Computed values

We ran r²SCAN+rVV10 on a Se vacancy with added N near the interface of amorphous HfO2 on monolayer WSe2 (at a depth of 1.6 Å in single-layer WSe2 from interface 1) (remark: one site in one model; the same calculation in HSE06 missed its lab check) and found that its transition level above valence band of monolayer WSe2 (0/-1) is 0.19 eV.